| Crystal | Space group | System | Method | Remark | Highest Γ-point phonon frequency [cm⁻¹] |
|---|---|---|---|---|---|
| Al3CNb5 | P6_3/mcm | - | PET-OMAD-S (machine-learned potential) | without LO-TO splitting | 662 |
| AlC2GeTi4 | P-6m2 | - | DFT-HSE06 | without LO-TO splitting | 660 |
| AlCaMgTl2 | I-4m2 | - | optB88-vdW | without LO-TO splitting | 238 |
| AlFe2Ti | P4/mmm | -1.5% equibiaxial strain in (100) | DFT-r2SCAN | doubtful: the run may have ended in a false, metastable or unconverged electronic or spin state; without LO-TO splitting | 341 |
| C20H18 | C2 | at p = 4.5 GPa | PET-MAD-S 1.6+D3(BJ) (machine-learned potential) | without LO-TO splitting | 3224 |
| CdLi2Sn | F-43m | - | DFT (LDA) | without LO-TO splitting | 296 |
| AuBe5-type Ni5U | - | - | DFT-r2SCAN | without LO-TO splitting | 407 |
| CoPt5 | C2/m | - | EAM (force field) | without LO-TO splitting | 215 |
| Zr2MnIr2NiAl2 | P-4m2 | - | DFT-PBEsol | without LO-TO splitting | 336 |
| CuRh | Pm-3m | - | DFT-PBEsol | without LO-TO splitting | 248 |
| Cr4Mo | R-3m | - | PET-OMat-S (machine-learned potential) | without LO-TO splitting | 290 |
| ordered Mg0.25Cd0.75S0.25Se0.75 | P3m1 | - | PET-OMat-S (machine-learned potential) | without LO-TO splitting | 290 |
| C10H4Br2N4S4 | P2_1/c | at p = 2 GPa | rVV10 | without LO-TO splitting | 3170 |
| As2Ba2CaCd2MgSb2 | Cm | - | PET-MAD-S 1.6 (machine-learned potential) | without LO-TO splitting | 226 |
| AgNa2O2Tl | I4/mmm | - | DFT (LDA) | without LO-TO splitting | 491 |
| Zr3Bi2Sn | Cmcm | - | PET-OMAD-S (machine-learned potential) | without LO-TO splitting | 194 |
| HfO6TaY | P-31c | - | SOGGA11 | without LO-TO splitting | 724 |
| FeCo8 | I4/mmm | - | SevenNet-l3i5 (machine-learned potential) | without LO-TO splitting | 259 |
| AsLaO3 | R3m | - | r²SCAN+D3(BJ) | doubtful: it relaxed to a cell whose proportions differ from the given one's by over 8%; without LO-TO splitting | 750 |
| GeSe6Sn2 | P-3m1 | - | rev-vdW-DF2 | without LO-TO splitting | 257 |
| Pt3Ru4 | I4/mmm | - | PET-OMat-S (machine-learned potential) | without LO-TO splitting | 241 |
| C4H6N4O4 | R-3 | - | rVV10 | without LO-TO splitting | 3407 |
| Al4CuNi5 | P4/mmm | - | BEEF-vdW | without LO-TO splitting | 347 |
| AuTi2V | P4_2/mmc | - | DFT-HSE06 | without LO-TO splitting | 372 |